When an In atom (neighbours O at 2.01, 2.02, 2.16 and 2.63 Å; nearest metal Ga at 2.81 Å; 2.08 Å from the defect) at an O vacancy (charge +1; the missing O was bonded to 2 In and 1 Ga; nearest metals Ga at 1.8 Å, In at 2.1 Å, Zn at 3.3 Å, In at 3.5 Å and In at 3.7 Å) in a-InGaZnO$_4$ at a low density of 4.75 g/cm³ is calculated with HSE06 on r²SCAN geometries (remark: a learned potential made the glass; this form is never the stable one in HSE06), the net s spin on the atom (in its PAW sphere) is 0.052 electrons, the net p spin on the atom (in its PAW sphere) is 0.060 electrons and the net d spin on the atom (in its PAW sphere) is 0.014 electrons.